{"formula": "C24H32Br2N4O6", "sg": "P-1", "xc": "r2SCAN+rVV10", "principal component of the electric field gradient at the bromine site [×10²¹ V/m²]": 76.0, "ηQ(Br)": 0.09, "absolute value of eQV_zz/h at the bromine nucleus [MHz]": 567, "frequency of the uppermost Br NQR line [MHz]": 284}
{"formula": "La3Ir2Cu2Si4", "sg": "Immm", "xc": "r²SCAN", "principal component of the electric field gradient at the copper site [×10²¹ V/m²]": 7.06, "ηQ(Cu)": 0.28, "absolute value of eQV_zz/h at the copper nucleus [MHz]": 37.6, "frequency of the uppermost Cu NQR line [MHz]": 19.0}
{"formula": "BCo3MnY", "sg": "P6/mmm", "xc": "r²SCAN", "principal component of the electric field gradient at the manganese site [×10²¹ V/m²]": -4.24, "ηQ(Mn)": 0.00, "absolute value of eQV_zz/h at the manganese nucleus [MHz]": 33.8, "frequency of the uppermost Mn NQR line [MHz]": 10.2, "principal component of the electric field gradient at the cobalt site [×10²¹ V/m²]": 4.28, "ηQ(Co)": 0.05}
{"formula": "SrNi3In2", "sg": "P6/mmm", "xc": "r²SCAN", "principal component of the electric field gradient at the strontium site [×10²¹ V/m²]": 3.50, "ηQ(Sr)": 0.00, "absolute value of eQV_zz/h at the strontium nucleus [MHz]": 25.8, "frequency of the uppermost Sr NQR line [MHz]": 4.30, "principal component of the electric field gradient at the nickel site [×10²¹ V/m²]": 0.13, "ηQ(Ni)": 0.02}